Computed values

YSi₃ in Pm3̄m (at a pressure of 10 GPa) was studied in r²SCAN+SOC, where its avg. Fermi velocity vF equals 8.225 10⁵ m/s.
RuMgP₂ in R3m was studied in r2SCAN, where its avg. Fermi velocity vF equals 3.586 10⁵ m/s.
Al₂Sn in I4/mmm (same cell size and shape as GaAl₂) was studied in LDA (remark: doubtful), where its avg. Fermi velocity vF equals 12.48 10⁵ m/s.
Ga3Li in Pm-3m (-0.8% biaxial strain in the (111) plane) was studied in PBE (remark: doubtful), where its avg. Fermi velocity vF equals 11.67 10⁵ m/s.